Crystal & Space group & Case & Functional & Remark & Result \\
\hline
Fe$_2$Ni$_2$O$_5$ & C2/m, no. 12 & - & r²SCAN+U & - & enthalpy of formation -1.5 eV atom⁻¹ \\
Cs2RbIn6 & P4/mmm & - & r2SCAN meta-GGA & - & crystal density 4.32 g/cm³; energy relative to competing phases 50 meV/atom; atomization energy per atom 2.07 eV atom⁻¹; total density of states (TDOS) at E$_F$ 0.27 per eV per atom \\
Mn$_3$Ta$_2$Ge & P$\bar{3}$m1, no. 164 & - & r2SCAN meta-GGA & - & bulk modulus B$_0$ 241 GPa \\
YPtCrO5 & P212121 & - & r²SCAN+U & - & theoretical smallest direct band-gap energy E$_g$,dir 1.46 eV \\
GaSi$_2$ & R$\bar{3}$m, no. 166 & - & r2SCAN meta-GGA & - & cell volume per atom 20 Å³ per atom \\
V$_5$CaO$_7$ & P2$_1$, no. 4 & - & a test of r²SCAN+U's magnetic order (no splitting calculated) & not an altermagnet & average altermagnetic spin splitting (HSE06) 0.000 eV \\
nickel(II) oxide (21$\bar{3}$0) surface & P6$_3$/mmc, no. 194 & - & r²SCAN+U & - & surface energy σ 1.8 J/m² \\
ScCoPdIn & F-43m & - & r2SCAN meta-GGA & - & maximum local magnetic moment 1.66 μB; magnetization 0.00 T; absolute spin polarisation at the Fermi level 0.00 %; energy change from FM to the most stable non-FM ordering -40 meV per magnetic atom \\
V$_2$MnF$_6$ & P4$_2$/mnm, no. 136 & - & r²SCAN+U & - & maximum local magnetic moment 4.26 μB; magnetization 0.10 T; energy change from FM to the most stable non-FM ordering -7 meV per magnetic atom \\
MoO2 & P63/mmc & - & r²SCAN+rVV10 & - & theoretical E$_{gap}$ 0.7 eV \\
Ag2InAlO4 & C2/c & - & r2SCAN meta-GGA & - & cell volume per atom 13 Å³ per atom \\
Ga$_2$AgPd & P4/mmm, no. 123 & - & r2SCAN meta-GGA & - & magnetic moment per atom 0.0 μ_B/atom \\
Cu$_5$SeS$_4$ & C2/m, no. 12 & - & r²SCAN+rVV10 & - & crystal density 5.11 g/cm³; energy relative to competing phases 13 meV/atom \\
KSrBe2(BO3)2F & P63/m & - & r2SCAN meta-GGA & - & bulk modulus B$_0$ 104 GPa \\
Rh$_2$BaSi$_2$ & C2/c, no. 15 & - & r2SCAN meta-GGA & - & cell volume per atom 21 Å³ per atom \\
Nb$_2$TaC$_3$ & P6$_3$/mcm, no. 193 & - & r2SCAN meta-GGA & - & magnetic moment per atom 0.0 μ_B/atom \\
Mg$_3$NTe$_2$ & Cm, no. 8 & - & r²SCAN+rVV10 & - & crystal density 3.84 g/cm³; energy relative to competing phases 231 meV/atom; atomization energy per atom 3.27 eV atom⁻¹ \\
MnSi$_2$B$_2$O$_8$ & P$\bar{3}$, no. 147 & - & r²SCAN+U & - & bulk modulus B$_0$ 152 GPa \\
Ga$_4$Co$_8$Fe$_3$Hf & R$\bar{3}$m, no. 166 & - & r2SCAN meta-GGA & - & enthalpy of formation -0.3 eV atom⁻¹ \\
K$_5$SiN$_3$ & C2/m, no. 12 & NM calculation & r2SCAN meta-GGA & - & crystal density 1.88 g/cm³; atomization energy per atom 2.75 eV atom⁻¹; total density of states (TDOS) at E$_F$ 0.79 per eV per atom \\
BiAg$_2$GeO$_5$ & P2$_1$/c, no. 14 & - & r²SCAN+rVV10 & - & theoretical E$_{gap}$ 0.4 eV \\
ZnCoPF & P4/nmm, no. 129 & - & r²SCAN+rVV10 & the magnetic order is undecided & magnetic moment per atom 0.1 μ_B/atom \\
Ca2RuH6 & Fm-3m & - & r2SCAN meta-GGA & - & cell volume per atom 10 Å³ per atom \\
BF$_6$P & P2$_1$, no. 4 & - & r²SCAN+rVV10 & - & crystal density 2.30 g/cm³; energy relative to competing phases 21 meV/atom; atomization energy per atom 4.65 eV atom⁻¹ \\
Nb$_2$TiO$_4$ & P1, no. 1 & - & r²SCAN+U & - & cell volume per atom 13 Å³ per atom \\
TaGdB$_4$ & P6/mmm, no. 191 & - & r2SCAN meta-GGA & - & enthalpy of formation -0.7 eV atom⁻¹ \\
calcium zirconium selenide & Cmcm, no. 63 & - & r²SCAN+rVV10 & - & crystal density 5.02 g/cm³; energy relative to competing phases 54 meV/atom; atomization energy per atom 5.08 eV atom⁻¹ \\
PtIr$_2$RuW & P2$_1$/m, no. 11 & - & r2SCAN meta-GGA & the magnetic order is undecided & maximum local magnetic moment 0.37 μB; magnetization 0.00 T; absolute spin polarisation at the Fermi level 0.00 %; energy change from FM to the most stable non-FM ordering -1 meV per magnetic atom \\
AlFeCoLi$_2$S$_5$ & P1, no. 1 & - & r2SCAN meta-GGA & - & bulk modulus B$_0$ 52 GPa \\
MoZr$_2$CuN$_4$ & P$\bar{1}$, no. 2 & - & r2SCAN meta-GGA & - & enthalpy of formation -1.1 eV atom⁻¹ \\
Ga$_4$Co$_3$Mn & Im$\bar{3}$m, no. 229 & NM calculation & r2SCAN meta-GGA & - & cell volume per atom 12 Å³ per atom \\
BiIn$_2$Au & R$\bar{3}$m, no. 166 & - & r²SCAN+rVV10 & - & crystal density 9.99 g/cm³; atomization energy per atom 3.10 eV atom⁻¹; total density of states (TDOS) at E$_F$ 0.324 per eV per atom \\